DFT results

formula	symmetry	system	theory	net moment [μB/atom]
orthorhombic Fe3Co	Cmmm	(010) face, 5.9 Å thick layer	GGA-PBE	2.4
vanadium(IV) oxide(R)	-	(100) face, 11.3 Å thick layer	GGA-PBEsol	0.3